optB88-vdW//rev-vdW-DF2 run on MoBr4 adsorbed on Si-terminated Mo3Si(110) precovered with 5.9 I per nm², 1.35 nm² cell (remark: the same calculation in rev-vdW-DF2 missed its lab check on clean surfaces; an adsorbed state may be short-lived) finished: E_ad (negative = bound) = -0.56 eV
rev-vdW-DF2//r2SCAN+rVV10 run on EtCOOH adsorbed on bare monoclinic ZrO2(-111), coverage 0.75 per nm², intact (remark: at best metastable, as a reacted form is lower in r2SCAN+rVV10; a bond of the surface opens) finished: energy of adsorption, negative when adsorption is favorable = -1.59 eV